Simulation summary

## Co₂Al₉ (001) on top of InGaSb₂ (001) [zincblende (100)]
r2SCAN+rVV10 results
remark: this method failed a lab check: work of separation
work of separation W_sep: 1.64 J/m²

## In₀.₀₆₂₅Al₀.₆₈₇₅Ga₀.₂₅As/AlGaAs (Al content 87.5%) on a (001) GaAs substrate
HSE06 with spin–orbit coupling results
conduction band step from In₀.₀₆₂₅Al₀.₆₈₇₅Ga₀.₂₅As to Al₀.₈₇₅Ga₀.₁₂₅As: -0.088 eV
valence band step from Al₀.₈₇₅Ga₀.₁₂₅As to In₀.₀₆₂₅Al₀.₆₈₇₅Ga₀.₂₅As: 0.133 eV
theoretical band gap of In₀.₀₆₂₅Al₀.₆₈₇₅Ga₀.₂₅As: 1.920 eV
theoretical band gap of Al₀.₈₇₅Ga₀.₁₂₅As: 1.965 eV

## P-4m2 AlInAs2(112) [zincblende (110)] on I-42d ZnGeAs2(110), fit 2
r2SCAN+rVV10 results
remark: not checked against measurements
valence band step from ZnGeAs₂ to AlInAs₂: -0.21 eV
conduction band step from ZnGeAs₂ to AlInAs₂: 0.33 eV

## Cd/AlSb (001) stack
r2SCAN with HSE06 band edges results
remark: this method failed a lab check: a barrier's change between two contacts on one III–V crystal; this method failed a lab check: a barrier's change between two nitrides or other such compounds on Si or Ge
n-type Schottky barrier: 1.25 eV
p-type Schottky barrier: 0.32 eV